Y3ScO (space group Pm-3m) (no spin) was studied in r²SCAN+rVV10, where its energy of formation equals -1.2 eV per atom.
The (001) surface of tetragonal BiOBr (space group P4/nmm) was studied in r²SCAN+rVV10, where its surface energy equals 0.2 J/m².
Within hybrid DFT (HSE06), CaMo5O8 (space group P2_1/c, no. 14) is found to have a calculated least direct gap of 0.70 eV and a calculated band gap with spin-orbit coupling of 0.69 eV.
Within DFT (r2SCAN), Hf2Ni3Si (space group P6_3/mmc, no. 194) is found to have a net moment of 0.0 μB per atom.
Within r²SCAN+rVV10, the (1 0 1) facet of Hg8Cd3TiTe12 (space group P1, no. 1) is found to have a surface energy of 0.3 J/m².
The (041) surface of BaAg2HgF6 (space group Cmmm) was studied in DFT (r2SCAN) (remark: perhaps lowered by a distortion), where its surface energy equals 0.2 J/m².
defect chalcopyrite HgAl2Te4 was studied in r²SCAN+rVV10, where its energy of formation equals -0.5 eV per atom.
A C self-interstitial (C_i) in Ti2SiC MAX phase was studied in DFT (r2SCAN), where its binding energy of one added C atom equals -0.81 eV, its volume that one added C atom takes up equals 8.4 Å³ and its change of the cell's net moment with one C atom added equals 0.00 μB.
Hf2GaGe (space group P2_1/m, no. 11) was studied in DFT (r2SCAN), where its net moment equals 0.0 μB per atom.
Within DFT (r2SCAN), the (10-14) facet of Y3MnCo8 (space group R3m, no. 160) is found to have a surface energy of 1.8 J/m².
Within DFT (r2SCAN), YMnSi (space group Pnma, no. 62) is found to have a bulk modulus of 84 GPa.
The dilute limit of O doping in TiMoC2 (space group R-3m, no. 166) was studied in DFT (r2SCAN), where its heat of solution of O on C's site equals -4.07 eV, its heat of solution of O on C's site at saturation equals 0.15 eV and its change of volume by one atom of O on C's site equals 2.8 Å³.
Within hybrid DFT (HSE06), CdGaON (space group Pca2_1, no. 29) is found to have a calculated least direct gap of 1.65 eV.
Within r²SCAN+rVV10, Cd2ZnS3 (space group Cc, no. 9) is found to have an energy of formation of -0.8 eV per atom.
The (3 0 1) facet of tetragonal HgO was studied in DFT (r2SCAN) (remark: perhaps lowered by a distortion), where its surface energy equals 0.2 J/m².
Within r²SCAN+rVV10, VTe (space group P4/nmm, no. 129) is found to have a shear modulus of 18 GPa and a Young's modulus of 43 GPa.